Simulation summary

Crystal, Space group, System, Theory, Remark, Result
wurtzite GaN, P63mc, "B at the Ga position complexed with a Ga vacancy (B(Ga)–V(Ga)), charge 0, C1 symmetry, atom: the defect's B, with 4 N as neighbours", r²SCAN, the ground state's spin is unsure, "ω_E (stiffest axis, all other atoms clamped) 683 cm⁻¹; single-atom vibrational frequency along the axis of intermediate stiffness with all other atoms frozen 624 cm⁻¹; Einstein-oscillator wavenumber ν̃_E for one atom vibrating along its axis of smallest force constant in an otherwise rigid lattice 594 cm⁻¹"
4H-SiC, -, "P at the Si position complexed with Ti at the Si position (P(Si)–Ti(Si)), 4H polytype, charge +1, C1 symmetry, atom: the defect's P, with 4 C as neighbours", HSE06 at r2SCAN's lattice, -, "ω_E (stiffest axis, all other atoms clamped) 540 cm⁻¹"
zinc-blende InP, F-43m, "C at the P position complexed with a P vacancy (C(P)–V(P)), charge +2, Cs symmetry, atom: the defect's C, with 4 In as neighbours", r²SCAN, -, "ω_E (stiffest axis, all other atoms clamped) 568 cm⁻¹; single-atom vibrational frequency along the axis of intermediate stiffness with all other atoms frozen 527 cm⁻¹; Einstein-oscillator wavenumber ν̃_E for one atom vibrating along its axis of smallest force constant in an otherwise rigid lattice 460 cm⁻¹"